We ran HSE06 on r²SCAN geometries on an O atom (bonded to 3 In and 1 Ga; 2.74 Å from the defect) at an O vacancy holding two H (charge 0; as two H on metals; the missing O was bonded to 4 In; nearest metals In at 1.9 Å, In at 2.4 Å, In at 2.6 Å, In at 3.5 Å and In at 3.6 Å) in amorphous 2:1:1 indium-gallium-zinc oxide (remark: such values missed their lab check; a learned potential made the glass; includes a lasting rearrangement of the glass; the sign means little, as η is near 1) and found that its ¹⁷O quadrupole coupling constant (C_Q) is 2.55 MHz.
We ran HISS on an O vacancy near the interface of SiO2 on Si0.75Ge0.25(001) strained to Si (0.1 Å into the amorphous SiO2 from interface 1, total charge 0, reaction: Si-Si + HF → Si-F + H-Si) (remark: one path at one site in one model; not checked against measurements) and found that its EIS − E(site⁰) − E(HF, gas) is 0.02 eV, its transition-state energy relative to the isolated neutral site and gas-phase HF is 1.86 eV and its final-state energy relative to the isolated neutral site and gas-phase HF is -1.46 eV.
When the reaction SiH3CH3(g) → SiH2CH3* + H* (dissociative adsorption) at the two atoms of one dimer (bare Ge and bare Ge) on clean Si0.75Ge0.25(001)-2×1, strained to the lattice of Si (−1.0%) (2.36 nm² cell) is calculated with RPBE//r²SCAN+rVV10 (remark: r2SCAN+rVV10 missed its lab check on barriers; one random arrangement of the alloy), the activation barrier from the adsorbed state is 0.63 eV, the transition state energy with respect to the isolated reactants is 0.76 eV, the barrier for the reverse reaction is 1.61 eV and the overall barrier height, largest energy difference between any state and a later, higher one is 0.76 eV.
When the reaction MoCl5 → MoCl5* (between the inhibitors) at a full inhibitor layer of aniline (bound by aniline → C6H6N* + ½ H2; 4.5 per nm²) on bare (100) face of TiN (supercell area of 1.78 nm²) is calculated with optB88-vdW//r²SCAN+rVV10 (remark: not checked against measurements; its electronic state is in doubt; the adsorbed precursor is ionized, so this holds only at about one per cell; the top may be a constrained point on the way into the layer), the Ea from the adsorbed state is 1.37 eV.
We ran DFT (PBEsol) on the band of the N-H stretch of weakly hydrogen-bonded NH bonded to three Al (2 modes per cell) at the reacting site before the step N-H* + SiMe3(NMe2) → N-SiMe3* + HNMe2 on AlN(10-10), with one NH2 on each top Al and one H on each top N (0.9 nm² cell) and found that its ⟨d⟩ of the stretching bonds is 1.044 Å.
We ran r2SCAN meta-GGA on Al at the bcc Mo Σ5 (210)[001] symmetric tilt GB (solute at the Mo site with the most free volume, 1 atom per 0.89 nm²) (remark: this method missed its lab check) and found that its impurity segregation energy with respect to the substitutional position in bulk Mo (negative = attractive) is 0.00 eV.
When Ti(CH3CH(CH3)O)3(ads) on Al3Ti(110) (Al termination) is calculated with r²SCAN+rVV10//rev-vdW-DF2 (remark: the same calculation in rev-vdW-DF2 missed its lab check), the formation energy referenced to solid Ti and gas-phase CH4, H2O and H2 is 1.03 eV.
When the reaction Si3H8(g) + H* → SiH3* + Si2H6(g) (exchange with a surface group; the two bonds swap partners) at a surface Ge atom on hydrogen-covered germanium (111) surface (surface supercell of 1.25 nm²) is calculated with transition-state theory on ωB97M-V//r²SCAN+rVV10 with a CCSD(T) cluster correction (remark: not checked against measurements), the log10(rate/s⁻¹) per free site from the gas at 1 Torr, 300 °C is -16.6, the log10(rate/s⁻¹) per free site from the gas at 1 Torr, 400 °C is -13.9, the log10(rate/s⁻¹) per free site from the gas at 1 Torr, 500 °C is -11.8, the log10 k_ads→TS (k in s⁻¹) at 300 °C is -8.3, the log10 k_ads→TS (k in s⁻¹) at 400 °C is -5.2 and the log10 k_ads→TS (k in s⁻¹) at 500 °C is -2.9.
When a surface Rh atom (bonded to 9 Rh, and to S of the adsorbate; 0.1 Å above the adsorbate-free surface's top heavy atom; one of 2 alike) beside intact adsorbed BuSH on clean Rh(111) surface (coverage 1.01 × 10¹⁴ cm⁻²) is calculated with PBEsol ΔSCF on r²SCAN+rVV10 geometries (remark: its lab check passed, but had no case like this; at best metastable, as a reacted form is lower), the Rh 3d5/2 binding energy (referenced to the Fermi level, calibrated to one measured line) is 307.04 eV and the XPS chemical shift of Rh 3d5/2 from the substrate component is -0.17 eV.
We ran r²SCAN+rVV10 on a perovskite cell of 4 SrTiO3 units with co-substitution of 1 Sr by La and 1 Ti by Al (energetically most favorable arrangement found, (001) epilayer at +3% biaxial strain, P1 space group, pseudocubic frame with a ≤ b) (remark: not checked against measurements; for one orientation of the dopants; the cell is polar, so this may be a frozen ferroelectric's response; omits the quantum motion that keeps real SrTiO3 non-polar; includes local shifts around the defects) and found that its ionic polarization calculated from formal charges is 16.4 μC/cm2.
We ran rev-vdW-DF2 on SiI3 adsorbed on Si/Ti-terminated C54-TiSi2(131) (axes a < b < c) (remark: some starts fell apart, so it may be short-lived) and found that its q_ads (Bader) is -0.76 e, its change in work function due to adsorption of one adsorbate per 1.11 nm² is 0.42 eV and its top harmonic vibrational frequency of the adsorbed species is 339 cm⁻¹.
We ran PBE0-D3(BJ)//ωB97X-D3(BJ) on ZnF⁺ formation from gas-phase ZnFCl (e⁻ + ZnFCl → ZnF⁺ + Cl + 2e⁻) (remark: not checked against measurements) and found that its 0 K thermochemical threshold energy is 13.81 eV.
We ran RPBE//rev-vdW-DF2 on the bond scission of adsorbed RuOF4 that gives RuF4* and O* on ruthenium (0001) (remark: this method puts whole depositions too far uphill) and found that its energy of reaction with all species adsorbed separately is -0.64 eV.
We ran LAK on r²SCAN geometries on an O atom (bonded to 2 In and 1 Zn; 3.90 Å from the defect) at an O vacancy (charge +2; the missing O was bonded to 1 In, 2 Ga and 1 Zn; nearest metals Zn at 2.0 Å, In at 2.1 Å, Ga at 2.2 Å, Ga at 2.3 Å and In at 3.7 Å) in amorphous 3:1:2 indium-gallium-zinc oxide (remark: such values missed their lab check; a learned potential made the glass; includes a lasting rearrangement of the glass) and found that its ¹⁷O quadrupole coupling constant (C_Q) is 3.95 MHz.
When Zn substitutional at the In site of freestanding single-layer InSe is calculated with dielectric-dependent range-separated hybrid r²SCAN, the highest thermodynamically stable charge state is 1 e and the minimum stable charge state is -1 e.
When Zn_Si-O_i in diamond cubic silicon [Fd-3m] (charge -1, spin 1/2, about Cs symmetry, nucleus: Si with 3 Si at 2.33 to 2.36 Å and 1 Zn at 2.36 Å, 3.46 Å from the atom with the most spin) is calculated with r²SCAN on HSE06 geometries, the N↑ − N↓ in the atom's Voronoi cell is 0.141 electrons.
When an O atom (bonded to 2 Ga and 1 Zn; 3.54 Å from the defect) at an O vacancy (charge 0; the missing O was bonded to 1 In and 3 Zn; nearest metals Zn at 1.6 Å, Zn at 1.8 Å, In at 1.9 Å, Zn at 2.5 Å and Ga at 3.3 Å) in InGaZnO4 in the amorphous phase is calculated with HSE06 on r²SCAN geometries (remark: such values missed their lab check; a learned potential made the glass), the ¹⁷O quadrupole coupling constant (C_Q) is 5.11 MHz.
When a head-to-tail 90° (011) domain wall in Pca2_1 HfO2 containing the Y_Hf–V_O defect complex (a twin that exchanges b and c, by the operation (a,c,b), charge +1, defect at (0.5, 0, 0.5) and (0.25, -0.25, 0.75) of the non-polar parent's cell, 3-fold O site, one defect per 74 Å² of wall, wall moving with oxygen staying in its cation tetrahedron) is calculated with r²SCAN on r²SCAN+rVV10 geometries (remark: not checked against measurements; the periodic cell distorts the wall's potential step; the wall slides freely from some places; only estimated from the clean wall's barrier; uncorrected for its images' field, which can attract the wall), the ΔE_barrier for the DW to pass the defect, overall, easier direction is 0.971 eV and the overall energy barrier for the domain wall to pass the defect, harder direction is 1.049 eV.
When the gas-phase reaction WCp2H2 + H2O → WCpH2(OH) + CpH is calculated with ωB97M(2)//PBE0-D3(BJ) (remark: not checked against measurements; the barrier from the reactants' complex may be much higher), the one-step activation enthalpy at 298 K relative to the separated reactants is 180.4 kJ/mol.
When one Ar atom in amorphous SiCN:H dielectric whose H atomic fraction is 39% (represented by Si36N22C28H54) (most stable site in a single supercell, center 2.94 Å from the nearest unperturbed host atom, shortest guest–host distance d(Ar–H) = 2.95 Å) is calculated with rev-vdW-DF2 on r²SCAN+rVV10 geometries (remark: not checked against measurements; the glass is a bond-switching model), the ΔE_sol (free gas → dissolved state, negative if exothermic) is -0.27 eV.
When heavily phosphorus-doped Si3Ge (P-4m2, doping concentration 2.5 × 10²⁰ cm⁻³, 2.08% of the Ge sublattice) (ordered alloy, neutral dopants in a periodic supercell, undoped r2SCAN lattice parameters, without SOC) is calculated with TASK on r²SCAN geometries (remark: the same calculation in HSE06 missed its lab check), the optical effective mass for the same electron doping modeled by a rigid Fermi-level shift in the undoped host is 0.448 m0 and the unscreened plasma energy of the undoped host in the rigid-band approximation at the same electron concentration is 0.880 eV.
When the Σ25 (710)[001] symmetric tilt grain boundary in bcc Ta is calculated with r2SCAN meta-GGA (remark: this method missed its lab check), the EGB is 1.182 J/m^2 and the excess volume per unit interface area is 0.15 Å.
When the gas-phase reaction SiH3(NEt2) → SiH2 + HNEt2 is calculated with transition-state theory on ωB97M-V//PBE0-D3(BJ) (remark: not checked against measurements), the log10(k∞/s⁻¹) at 200 °C is -17.3, the log10(k∞/s⁻¹) at 300 °C is -11.9 and the log10(k∞/s⁻¹) at 400 °C is -8.2.
We ran LAK on IrSnZr [P-62c] (cell and coordinates from the r²SCAN meta-GGA) and found that its G/A (ballistic) across (0001) is 0.304 ×10¹⁵ S/m², its G/A (ballistic) across (10-10) is 0.127 ×10¹⁵ S/m², its G/A (ballistic) across (11-20) is 0.128 ×10¹⁵ S/m² and its G/A (ballistic) across (10-11) is 0.211 ×10¹⁵ S/m².